First-principles data

When an atomically thin sheet of PtSe2 (platinum selenide) (R-3m) (3-layer-thick film) is calculated with HSE06, the computed lowest direct bandgap is 1.477 eV.
We ran HSE06 on a slab model of the (010) surface of BeZnS2 (beryllium zinc sulfide) (~12 Å slab cut parallel to {10-10} of the hexagonal parent structure, with Te occupying the outermost S sites) and found that its ionization potential (IP) is 4.77 eV.
When an atomically thin sheet of SiSSe (P21/c) (3-layer-thick film) is calculated with mTASK (remark: doubtful: the cell may not be fully relaxed), the EA is 2.21 eV.
We ran GGA-PBEsol on intermetallic Y4CuIn (P21/m) and found that its formation enthalpy is -0.25 eV atom⁻¹.
We ran r²SCAN on the (110) surface plane of intermetallic Mg5Pd4Sn (P4/mmm) (6.6 Å slab) and found that its DOS near E_F (about ±0.2 eV) is 0.410 states/eV per atom.
We ran SevenNet-l3i5 (machine-learned potential) on BaIr4Si4 (barium iridium silicide) (I4/m) (remark: without LO-TO splitting) and found that its highest optical phonon frequency at Γ is 494 1/cm.
We ran HSE06 on ordered RhZn2Ge0.5Si0.5 (P-6m2) and found that its DOS near E_F (about ±0.2 eV) is 0.162 states/eV per atom.
We ran r²SCAN on the (010) surface plane of Rh2O3(II)-type In2O3 (5.5 Å slab) and found that its mean nearest-neighbour (NN) spacing is 2.084 Å, its extent of the slab's atomic coordinates along the surface normal is 4.777 Å and its smallest interatomic separation is 2.006 Å.
When a slab model of the (100) surface of SrAg2GaS4 (strontium silver gallium sulfide) (~10 Å thick, indexed on the ordered crystal's axes) is calculated with r²SCAN, the DOS near E_F (about ±0.2 eV) is 0.424 states/eV per atom.
When the (100) surface of Mg2HgZn2Se5 (I-4m2) (4.1 Å film) is calculated with r²SCAN, the computed lowest direct bandgap is 2.168 eV.
When CoCuCr2O8 (cobalt copper chromium oxide) (C2/m) is calculated with GGA-PBEsol, the atomic volume is 11.2 A^3/atom.
When CaF2 (Fm-3m) is calculated with HSEsol, the computed lowest direct bandgap is 9.475 eV. Measurements on it find a smallest direct gap of 11.7 eV (fluorite, single crystal, Γ15-Γ1 interband transition, above exciton peak, reflection spectra).
When intermetallic Ti3Nb (Amm2) is calculated with PBEsol+DMFT, the largest long-lived d-shell local moment in the paramagnetic state is 0.232 μ_B, the largest equal-time local magnetic moment of any d shell is 1.765 μ_B and the QP mass enhancement is 1.212.
We ran r²SCAN on N substituting for B in RuB (P-6m2) (12.5% N) and found that its DOS near E_F (about ±0.4 eV) is 0.308 states/eV per atom.
We ran HSE06 on Sb incorporated on the Se sublattice (Sb_Se) (site 2 of 7) in GeGa4Se7 (Pc) (sublattice concentration 1/28) and found that its computed max. energy gap near E_F is 1.187 eV, its computed E_gap (HOMO-LUMO) is 0.880 eV, its total magnetic moment per cell is 1 μ_B and its maximum spin magnetic moment on a single atom is 0.293 μ_B.
We ran r²SCAN on Hf incorporated on the Ta sublattice (Hf_Ta) in intermetallic TaMnPd6 (P4/mmm) (sublattice concentration 1/4) and found that its DOS near E_F (about ±0.4 eV) is 0.498 states/eV per atom, its spin polarization ratio near the Fermi energy is 7.25 %, its total magnetic moment per cell is 18.15 μ_B and its maximum spin magnetic moment on a single atom is 4.348 μ_B.